{"formula": "TiSnS2Se2", "sg": "C2/m", "case": "free-standing 2D crystal, 1 layer", "xc": "optB88-vdW", "remark": "doubtful: it includes the strain energy of another functional's geometry", "formation energy [eV/atom]": -0.78}
{"formula": "Sc2AlGaO6", "sg": "R3", "xc": "MACE-MPA-0 (machine-learned potential)", "volume [Å³/atom]": 10.5}